Calculated properties

substitutional defect C_O in an unsupported BiOCl sheet one monolayer thick; r2SCAN+rVV10 (remark: one charge is never the lowest in HSE06 (negative U); such values missed their lab check); transition level above valence band (0/-1) 1.31 eV; transition level below conduction band (0/-1) 1.89 eV; transition level relative to the vacuum level (0/-1) -6.41 eV; transition level above valence band (-1/-2) 1.49 eV; transition level below conduction band (-1/-2) 1.70 eV; transition level relative to the vacuum level (-1/-2) -6.22 eV
a-InGaZnO₄ at a low density of 4.75 g/cm³, O atom (bonded to 1 In, 1 Ga and 1 Zn; 3.18 Å from the defect) at interstitial H (charge -1; as H on metal; nearest metals In at 1.7 Å, Zn at 2.8 Å, Ga at 3.6 Å and Ga at 3.8 Å); HSE06 on r2SCAN geometries (remark: such values missed their lab check; a learned potential made the glass; usually not the lowest form at this charge); quadrupole coupling C_Q of ¹⁷O 5.48 MHz
the aqueous half-reaction [VF2(H2O)4]⁺ + e⁻ ⇌ [VF2(H2O)4]; PBE0-D3(BJ)/SMD//B3LYP-D4 with no outer waters and a literature proton hydration energy (remark: the same calculation in ωB97M-V/SMD missed its lab check; the method's mean absolute error on like measurements is 0.38 V); standard reduction potential vs SHE -0.89 V
ZrSi2 in Cmcm, H trapped at a vacancy of Zr, H next to 1 Si and 1 Zr; RPBE on rescaled r2SCAN geometries (remark: not checked against measurements); binding energy of interstitial H to the vacancy (positive if they attract, without zero-point energy) 0.47 eV